Simulation summary

At the transition-state theory on ωB97M-V//r2SCAN+rVV10 level, the reaction [C6H5O3P]H* + MoO2Cl2 → [C6H5O3P]MoO2Cl* + HCl at a full inhibitor layer of phenylphosphonic acid (bound by PhPO3H2 + OH* → PC6H6O3* + H2O; 3.4 per nm²), less one molecule per cell, on a-SiO2 with an OH site density of 4.1 sites/nm² (supercell area 1.45 nm², p_gas = 10 Pa) (remark: not checked against measurements; one patch of a glass that a learned potential made; the slab has a lower form; with estimated vibrations) shows an Arrhenius activation energy of the reaction from the adsorbed state at 400 °C of 1.13 eV, a log10 of the rate constant from the adsorbed state in s⁻¹ at 400 °C of 4.8 and a lg of the reactive collision probability at the surface at 400 °C of -2.4.

According to transition-state theory on rev-vdW-DF2//r2SCAN+rVV10, the reaction O-H* + ZrCp(NMe2)3 → O-Zr(C5H5)(NMe2)2* + HNMe2 (ZrCp(NMe2)3 = (cyclopentadienyl)tris(dimethylamido)zirconium) at a full inhibitor layer of aniline (bound by aniline + OH* → C6H6N* + H2O; 4.2 per nm²) on amorphous HfO2 with 6.7 OH per nm² (1.19 nm² cell, gas at 10 Pa) (remark: not checked against measurements; a surface atom is drawn up, over an unknown barrier; from a constrained structure, not a true saddle; one patch of a glass that a learned potential made; with estimated vibrations) has a log10 of the net rate per site in s⁻¹ at 150 °C, ignoring competing reactions of -23.2, a log10 of the net rate per site in s⁻¹ at 250 °C, ignoring competing reactions of -19.8 and a log10 of the net rate per site in s⁻¹ at 350 °C, ignoring competing reactions of -17.5.